ZrS in P63/mmc, hexagonal, fixed TiS cell; DFT (PBE); calculated bandgap energy: 0.00 eV; vs experimental value: unstrained ZrS (NaCl type, Fm-3m): band gap 0 eV (a metal, no gap)
K3NbO8 in I-42m, tetragonal; MACE-MPA-0 (machine-learned potential); volume per atom: 16.3 Å^3/atom
SiGe in Pmna, +3% shear strain between [100] and [010]; Tersoff (force field); lowest zone-centre optic mode frequency (negative when imaginary): 118.2 cm^-1
Na2FeInF7 in Imma, orthorhombic; PBE+U; ΔHf: -2.85 eV per atom
RbNbS3 in Amm2, orthorhombic; DFT (PBEsol); lowest zone-centre optic mode frequency (negative when imaginary): 82.02 cm^-1
AgCuO in Cmme, orthorhombic, uniaxially strained by +1.2% along [001]; DFT (PBE); volume per atom: 15.8 Å^3/atom
Ca3CdO4 in Cmmm, orthorhombic, uniaxial strain ∥ [100]: -1.5%, transverse dimensions constant; DFT (PBEsol); static dielectric constant: 15.1
ordered Ta0.5Nb0.5N in P-6m2, hexagonal, uniaxial strain ∥ [1-100]: +3.6%, transverse dimensions constant; DFT (PBE); mean NN distance: 2.247 Å; shortest N–X distance (X in the first shell): 2.244 Å; longest N bond length in the first coordination shell: 2.288 Å
HfFeSi2 in Immm, orthorhombic; DFT (PBE); magnetization M: 0.00 μ_B/atom
B1 LiF, uniaxially strained by +1.6% along [001]; GW (G0W0 from LDA); calculated bandgap energy: 13.96 eV; vs experimental value: unstrained LiF (Fm-3m): band gap 13.7 eV (single crystal, optical absorption)
ordered Mg0.5Zn0.5O in P3m1, trigonal, -1% (0001) biaxial strain; PET-MAD-S 1.6 (machine-learned potential); E_strained − E_unstrained: 1.568 meV/atom; average in-plane stress (tensile positive): -2.168 GPa
ScTeCl, 2D form; r2SCAN meta-GGA (remark: doubtful); b: 6.207 Å
Bi2Te3, 2D form, in-plane εxx = εyy = +2%; HSE03; ionisation energy: 5.76 eV
HfZrCN in P4/mmm, tetragonal; DFT-LDA (remark: doubtful: it includes the strain energy of another functional's geometry); ΔHf: -1.63 eV per atom
Ti4CrN5 in Immm, orthorhombic; SevenNet-0 (machine-learned potential); volume per atom: 9.5 Å^3/atom
TiPt2S2Se4, 2D form, uniaxial ε = -2% along the shortest lattice translation; DFT (PBE); calculated bandgap energy: 0.50 eV